Calculated properties

Cd3Zn2Se2Te3 (No. 160) (+6.75% shear strain between [1-100] and [0001]) was studied in WC, where its calculated lowest direct bandgap equals 0.315 eV. Within HSE06, Ga2Al5P4As3 (R3m) (+1.5% biaxial strain in the (10-10) plane, other dimensions held) is found to have a calculated lowest direct bandgap of 2.358 eV, an E_strained − E_unstrained of 5.833 meV per atom and a ⟨σ_∥⟩ (tension positive) of 2.881 GPa. Sr3MoO6 (No. 12) (at 20 GPa) was studied in HSE06, where its calculated lowest direct bandgap equals 4.182 eV and its median optical excitation energy equals 10.17 eV. W3S2Se4 (P3m1) was studied in HSE06+D3, where its calculated lowest direct bandgap equals 1.253 eV. Ba2RuN2 (I4/mmm) was studied in mBEEF (remark: doubtful: the gap is so narrow that the bands may be crossed or inverted), where its calculated lowest direct bandgap equals 0.157 eV. Mg2Hg3Zn2Te7 (No. 160) (-0.75% biaxial strain in the (10-10) plane) was studied in HSE06, where its calculated lowest direct bandgap equals 0.927 eV. Within LC-ωPBE, PbSnSeTe (No. 186) is found to have a calculated lowest direct bandgap of 5.011 eV. Within HSE06, Cs3RbPd2H4 (Amm2) is found to have a calculated lowest direct bandgap of 1.900 eV. Within GW (G0W0@HSE06), CdAuF5 (P-1) (-2.25% biaxial strain in the (001) plane) is found to have a calculated lowest direct bandgap of 7.132 eV. Mo3PtS7Te (Pm) (+1.2% uniaxial strain along [100]) was studied in GFN1-xTB (tight binding) (remark: doubtful: it relaxed to a cell whose proportions differ from the given one's by over 8%), where its calculated lowest direct bandgap equals 0.619 eV. Within RS-DDH, CsAlTe2 (No. 15) is found to have a calculated lowest direct bandgap of 3.672 eV. C10H8N2 (P21/c) was studied in MS-PBEl, where its calculated lowest direct bandgap equals 3.395 eV. Within HSE06, zinc bromide (No. 164) is found to have a calculated lowest direct bandgap of 4.300 eV. Within B1WC, LiSrHfNbO6 (F-43m) is found to have a calculated lowest direct bandgap of 3.904 eV. Within LDA, SrPbZn2O2S2 (No. 156) (-1.2% uniaxial strain along [11-20]) is found to have a calculated lowest direct bandgap of 2.099 eV. Within MGGAC, Na2Ta2Se3S (No. 156) (+2% biaxial strain in the (0001) plane, other dimensions held) is found to have a calculated lowest direct bandgap of 1.100 eV.